Simulation summary

| Crystal | Case | Theory | Remark | Result |
|---|---|---|---|---|
| α-cristobalite SiO₂(101) surface with 4.9 single silanol groups per nm² | surface O atom (bonded to H and Si, and to Hf of the adsorbate; 0.2 Å below the adsorbate-free surface's top heavy atom) beside the adsorbed product of the step In-O-H* + HfCl4 → In-O-HfCl3* + HCl (earlier: InMe3 binds at O-H and loses Me as CH4, then H2O replaces the grafted group's Me with OH, releasing CH4 (twice)), adsorption density 0.61 nm⁻² | r2SCAN ΔSCF on r2SCAN+rVV10 geometries | its lab check passed, but had no case like this; the product may have lower forms | BE(O 1s) relative to E_vac of the surface prior to adsorption (single-line experimental calibration) 539.60 eV; EB(O 1s) − EB(substrate O 1s) 1.62 eV; ΔBE_initial(O 1s) vs. substrate peak 1.67 eV; relaxation contribution to the O 1s chemical shift with respect to the substrate peak -0.05 eV |
| a-InGaZnO₄ (low density, 5.24 g/cc) | Zn atom (bonded to 3 O; 3.87 Å from the defect) at interstitial H (charge -1; as H on metal; nearest metals Zn at 1.6 Å, Zn at 1.8 Å, Zn at 3.3 Å, Ga at 3.4 Å and Ga at 3.7 Å) | LAK on r2SCAN geometries | such values missed their lab check; a learned potential made the glass; usually not the lowest form at this charge | ⁶⁷Zn NQCC (C_Q) 47.8 MHz |